formula & case & functional & remark & result \\
\hline
amorphous Hf2Si2O5N2 & Mo on Hf's site & DFT-HSE06 & this method missed its lab check in oxides; a learned potential made the glass; often inside a band & standard deviation of the site distribution of vertical levels for the +1 to +2 transition, referenced to the valence band top 0.31 eV \\
amorphous La2O3-HfO2 (40.8 mol% La2O3, balance HfO2) & - & r2SCAN+rVV10 & a learned potential made the glass & mass density ρm 7.415 g/cc; Young's modulus (Y) 96.160 GPa; average coordination number of the cations 6.507; mean bond length 2.339 Å; formation energy -3.744 eV/atom \\
amorphous La0.4O0.6 & point defect Zr_La, mean value for the sites sampled & DFT-HSE06 & this method missed its lab check; a learned potential made the glass; only 1 of 5 sites gave a value & vertical defect level above Ev, charge state -1 to 0 3.15 eV; vertical transition level (-1 → 0), depth below the conduction band minimum 1.66 eV \\
amorphous SiO2-La2O3-Al2O3 (29.5 mol% La2O3 and 7.5 mol% Al2O3, balance SiO2) & - & DFT-HSE06 & a learned potential made the glass & computed Eg including tail states 5.682 eV \\